{"compound": "2H-SnS2", "system": "+2.4% shear deformation between [1-100] and [11-20]", "method": "HSE06+BSE", "E_B of the lowest-lying direct exciton [eV]": 0.415}
{"compound": "Ru2CaS5O", "space_group": "Cm", "method": "M11-L", "D(E) averaged from about 0.2 eV below to about 0.2 eV above E_F [states/eV per atom]": 0.398}
{"compound": "Ba4SO3", "space_group": "P-43m", "method": "DFT-HSE06", "theoretical min. direct gap [eV]": 3.566}
{"compound": "CoIrRu4", "space_group": "P3m1", "system": "ε_[11-20] = -1.6%, uniaxial", "method": "BEEF-vdW", "magnetic moment per atom [μ_B/atom]": 0.24}
{"compound": "InAlB2P4", "space_group": "I-42m", "method": "DFT-PBEsol", "elastic modulus C13 [GPa]": 72.26, "elastic modulus C33 [GPa]": 221.1, "elastic modulus C44 [GPa]": 78.78, "Voigt-Reuss-Hill Poisson ratio ν_VRH": 0.247, "H_V (empirical estimate) [GPa]": 9.894, "polycrystalline P-wave velocity [km s⁻¹]": 7.364}
{"compound": "HfP2O6F2", "space_group": "P-3m1", "method": "vdW-DF-C09", "remark": "doubtful: it includes the strain energy of another functional's geometry", "enthalpy of formation [eV/atom]": -2.72}
{"compound": "SrCaRuH6", "space_group": "F-43m", "method": "DFT-PBEsol", "electron effective mass m* [m_0]": 0.67}
{"compound": "ordered Sn0.8Ge0.2Te", "space_group": "I4", "system": "(001) in-plane biaxial strain of +3%, no out-of-plane cell relaxation", "method": "DFT-PBEsol", "electron effective mass m* [m_0]": 0.13}